formula & space group & functional & energy of mixing ΔE$_{mix}$ (reference states: Cu$_2$ZnI$_4$ and Cu$_2$ZnCl$_4$, both in space group P$\bar{4}$2m) [meV per atom] \\
\hline
Cu$_2$ZnICl$_3$ & No. 8 & GFN1-xTB (tight binding) & -19.34 \\